Formula	Case	Method	Remark	ΔE vs. AbBcBbA BaAcAaB stacking [meV per unit cell]	d_int (distance between the layers' facing atomic planes) [Å]	Potential step ΔV (upper minus lower vacuum) [mV]	Interlayer shear frequency ωS in the rigid-layer model [cm-1]	Interlayer breathing mode frequency in the rigid-layer approximation [cm-1]
bilayer of MoSiGeN4 (N-Si-N-Mo-N-Ge-N from the bottom) in AbBcBbA CbBaBbC stacking	atomic planes listed from the bottom, A/B/C for anions and a/b/c for cations	optB86b-vdW	not checked against measurements	39.26	3.045	-1030.5	9.6	27.9